DFT results

| formula | space group | system | method | ΔE vs. competing-phase mixture (PBEsol) [meV per atom] |
|---|---|---|---|---|
| SrPd9As2P3 | P63/mmc, hexagonal | compare: mixture | PBEsol against the same mixture | 27 |
| Bi2PtTeSe4 | P3m1 | compare: mixture | PBEsol against the same mixture | 35 |
| LiPdF2 | R-3m, rhombohedral | compare: mixture | PBEsol against the same mixture | -17 |
| CaAu2Ge2 | I4/mmm, tetragonal | compare: mixture | PBEsol against the same mixture | -1 |
| K2CuAuI4 | Fmm2, orthorhombic | compare: mixture | PBEsol against the same mixture | 68 |
| LiAlS4 | P21/c, monoclinic | compare: mixture | PBEsol against the same mixture | 45 |
| CsCuCd2Te3 | Ama2, orthorhombic | compare: mixture | PBEsol against the same mixture relaxed again | 56 |
| MgGa3Ge | P4/nmm, tetragonal | compare: mixture | PBEsol against the same mixture | 54 |